Simulation summary

| Formula | Case | Theory | Remark | Rate prefactor (300 °C) [s⁻¹] |
|---|---|---|---|---|
| outward diffusion of H at the W(110) surface | the most weakly bound atom of an adsorbed layer of 10.5 H atoms/nm² (6 per cell), with the others left on the surface, from its most stable site 2.15 to 4.3 Å deep to that up to 2.15 Å deep | rev-vdW-DF2 | not checked against measurements | 1.1e+13 |
| outward diffusion of F at the Si-terminated C49-TiSi2(021) surface | axes a < c < b, the most weakly bound atom of an adsorbed layer of 4.9 F atoms/nm² (4 per cell), with the others left on the surface, from its most stable site up to 2.37 Å deep to that on the surface | rev-vdW-DF2 | not checked against measurements; the real surface would probably be partly covered by its own adatoms; metastable, as a structure with a displaced host atom lies over 1 eV lower; only for the fall into a nearer minimum, so the whole way out may be far slower; rough, as the saddle is mainly a motion of other atoms; the saddle leads to a state with a displaced host atom | 5.1e+12 |